According to r2SCAN meta-GGA, P occupying Ti sites at the (011) twin plane in C54 TiSi$_{2}$ (solute coverage 0.88 nm⁻², axes a < b < c) (remark: not checked against measurements) has a segregation energy relative to the equivalent site in bulk TiSi$_{2}$ (negative if bound), most stable site of -0.84 eV.